Simulation summary

| Compound | Symmetry | System | Functional | Result |
|---|---|---|---|---|
| Cd₃BeTe₄ | #215 | 300 K | r2SCAN+rVV10 | phonon thermal conductivity (κ_ph) 4.5 W/(m K); lattice thermal conductivity without isotope scattering 4.6 W/(m K); κ_ph with boundary scattering for 100 nm grains 2.5 W/(m K); lattice thermal diffusivity α_L 3.6 mm²/s; constant-volume heat capacity 1.26 MJ/(m³ K); heat-capacity-weighted anharmonic phonon linewidth as a percentage of frequency 1.2 |
| Sm3MnGaS7 | P63 | at 300 K | DFT-r2SCAN | κ_L along a 1.5 W/(m K); b-direction phonon thermal conductivity k_ph 1.5 W/(m K); c-axis phonon thermal conductivity k_ph 2.4 W/(m K) |